{"compound": "4H-SiC", "system": "Cl_C–As_Si complex, 4H polytype, charge -1, spin 1/2, on the hexagonal site of C and the hexagonal site of Si, about C1 symmetry, nucleus: C with 4 Si at 1.84 to 1.89 Å, 1.84 Å from the atom with the most spin", "method": "HSE06", "isotropic ¹³C hyperfine coupling constant [MHz]": 28.0, "dipolar part of the ¹³C hyperfine interaction, (A∥ − A_iso)/2 [MHz]": 2.42, "Voronoi atomic spin population ρ [electrons]": 0.033, "PAW-sphere s spin population of the atom [electrons]": 0.004, "PAW-sphere p spin population of the atom [electrons]": 0.008}